Simulation summary

1. rock-salt magnesium oxide, Hg substitutional on Mg, μ<sub>tot</sub>(q = -1) = 1 μB, μ<sub>tot</sub>(q = -2) = 0 μB: DD-r²SCAN + one-dimensional multiphonon theory with HSE06 coupling (remark: such values missed their lab check badly, and real capture can be far faster) direct multiphonon electron capture cross-section at room temperature, charge state -1 1.2e-15 cm²